| Crystal | System | Method | Remark | Result |
|---|---|---|---|---|
| tetragonal (P42/nmc) ZrO2 co-doped with 6.25 at.% In and 6.25 at.% Ta (cation basis) | σ = 0, single SQS configuration, Zr28In2Ta2O64 | DFT (LDA) | the same calculation in r2SCAN+rVV10 missed its lab check | energy relative to the polar o-phase (Pca2_1) 21.9 meV per formula unit |
| step from SiH4* + Br* to SiH3* + HBr* on the C49-TiSi2(021) slab terminated by silicon (axes chosen so that b > c > a) | - | harmonic transition-state theory on optB88-vdW//rev-vdW-DF2 | the same calculation in rev-vdW-DF2 missed its lab check on barriers; DFT didn't follow the whole path | log₁₀(k_1/s⁻¹), forward step, per site with θ = 1 for each adsorbed reactant, T = 200 °C 3.2; log₁₀(k_1/s⁻¹), forward step, per site with θ = 1 for each adsorbed reactant, T = 300 °C 4.8; log₁₀(k_1/s⁻¹), forward step, per site with θ = 1 for each adsorbed reactant, T = 400 °C 5.9; log10 k_b (s⁻¹ per site, unit coverages) at 300 °C 9.9 |